First-principles data

At the PBEsol level, Co4Ag4CuRu3 (Cm) shows an electronic DOS in a window of about ±0.4 eV centered on the Fermi energy of 1.132 states/eV per atom, a spin polarization near E_F of -32.08 % and a maximum local spin moment of 1.876 μB.
According to r²SCAN, the V_Cr× defect (8-fold site) in Cr3Al4 (I4/mmm) (35-atom simulation cell) has an electronic DOS in a window of about ±0.4 eV centered on the Fermi energy of 0.467 states/eV per atom, a spin polarization near E_F of -17.81 %, a total magnetization of the cell of 9.059 μB and a maximum local spin moment of 2.369 μB.
According to HISS, the V_Ge× defect (10-fold site) in LaNi6Ge4 (P-6m2) (33-atom simulation cell) has an electronic DOS in a window of about ±0.4 eV centered on the Fermi energy of 0.407 states/eV per atom.
According to r²SCAN+rVV10, the v_Mn× defect in TiV2Mn (Immm) (36-atom simulation cell) has an electronic DOS in a window of about ±0.4 eV centered on the Fermi energy of 1.010 states/eV per atom.